Simulation summary

amorphous InGaZnO$_{4}$ generated with a cooling rate of 270 K/ps, Zn atom (bonded to 4 O; 2.67 Å from the defect) at an O vacancy holding one H (charge -1; as H on metal; the missing O was bonded to 1 In, 1 Ga and 2 Zn; nearest metals Ga at 1.9 Å, In at 2.2 Å, Zn at 2.2 Å, Zn at 2.7 Å and Zn at 3.6 Å) by HSE06 on r²SCAN geometries (remark: such values missed their lab check; a learned potential made the glass; it may ionize in a larger cell; metals trap two of the electrons, and in HSE06 such forms are almost never as stable as charge +1) → ⁶⁷Zn quadrupole coupling C_Q (eQV_zz/h) -34.4 MHz